DFT results

thortveitite-type magnesium pyroarsenate / DFT-HSE06 (remark: or more) / smallest HSE06 direct gap between the first and second conduction bands near the band edge 3 eV
triclinic Ba$_7$O$_{32}$PdW$_8$ (P1, No. 1) / B3LYP / E$_f$ -2.7 eV atom⁻¹
tetragonal AsNbO$_5$ (P4/n, No. 85) / DFT-r2SCAN / ρ 4.67 g/cm3 / ΔE vs. competing phases -49 meV/atom / cohesive energy 5.47 eV atom⁻¹
tetragonal Ni$_{12}$P$_5$, (101) facet / RPBE / DFT (RPBE) adsorption energy for O* 0.30 eV / DFT (RPBE) adsorption energy for C* 2.27 eV / RPBE adsorption energy difference E$_{ads}$(C) − E$_{ads}$(O) 1.973 eV
monoclinic HgSe$_3$Zn$_2$ (Cc, No. 9) / DFT-HSE06 / theoretical E$_{gap}$ 1.4 eV
orthorhombic AlLa$_3$Pd$_3$ (Cmcm, No. 63), (113) facet / DFT-r2SCAN / vacuum work function 3.3 eV
Cs24Pr7YSb16O48 (P-3m1) / DFT-r2SCAN / volume per atom 23 Å³/atom
trigonal BaO$_{88}$Sr$_7$Ta$_{32}$ (P312, No. 149) / DFT-r2SCAN / ρ 7.84 g/cm3 / ΔE vs. competing phases 1 meV/atom / cohesive energy 7.27 eV atom⁻¹
rhombohedral Ho$_2$InRh$_3$ (R$\bar{3}$m, No. 166) / DFT-r2SCAN / mean energy for a set of vacant lattice sites 1.27 eV
orthorhombic La$_5$Pb$_4$ (Pnma, No. 62), (010) facet / DFT-r2SCAN / surface energy 0.8 J/m^2
UNi2Ge2 (I4/mmm) / r²SCAN+rVV10 / theoretical E$_{gap}$ 0.0 eV; vs experiment: band gap 0 eV (ThCr2Si2 type, a metal, no gap)
orthorhombic AgNaTe (Cmcm, No. 63), spin polarization neglected / r²SCAN+rVV10 / ρ 5.37 g/cm3 / cohesive energy 2.80 eV atom⁻¹
monoclinic AsIn$_3$Se$_2$Te (Cm, No. 8), point defect V$_\text{In}^{0}$ / r²SCAN+rVV10 / change in total supercell magnetisation on introducing a vacancy 1 μB
tetragonal HgMg$_3$Te$_4$ (I$\bar{4}$2m, No. 121) / r²SCAN+rVV10 / magnetic moment per atom 0.0 Bohr magnetons per atom
beta-cadmium indium selenide (I$\bar{4}$, No. 82), (100) facet / r²SCAN+rVV10 / surface energy 0.6 J/m^2
TlCrO3 (Pnma), start: r²SCAN+U / G0W0@r²SCAN+U / QP energy gap E$_g$ (G0W0, r2SCAN+U starting point) 0.85 eV / smallest direct QP gap between same-spin bands from one-shot GW on r2SCAN+U 0.97 eV / energy separation between spin-up and spin-down conduction band minima from single-shot GW on r2SCAN+U 0.00 eV / exchange splitting of the valence band maximum from G₀W₀ on top of r²SCAN+U 0.00 eV